First-principles data

| crystal | case | functional | remark | result |
|---|---|---|---|---|
| model SiOCH: methylated a-SiO2, 2.8 Si-CH3 nm⁻², 1.4 OH nm⁻² | reaction WF6 → WF5* + F* (opening one of the surface's Si-O bonds), supercell area of 1.45 nm² | r2SCAN+rVV10 | this method missed its lab check on barriers; one patch of a glass that a learned potential made; the slab may have a lower form | barrier height measured from the adsorbed state 0.98 eV; saddle-point energy relative to the isolated reactants 0.46 eV |
| biaxially strained (−1.5%) clean Si(001)-(2×1) | reaction Si2H6(g) → SiH3* + SiH3* (dissociative adsorption; the two halves go to facing atoms of two dimer rows) at whichever two nearby dimer atoms give the lowest path (bare Si and bare Si), surface supercell of 2.29 nm² | RPBE//r2SCAN+rVV10 | r2SCAN+rVV10 missed its lab check on barriers; a state with two lone dangling bonds may have a lower, spin-polarized form | ΔE‡ (from the adsorbed state) 0.61 eV; energy of the transition state above the separated reactants 0.76 eV; reverse barrier height E_b,rev 1.88 eV; overall kinetic barrier (largest cumulative energy climb between any state and a later one) 0.76 eV |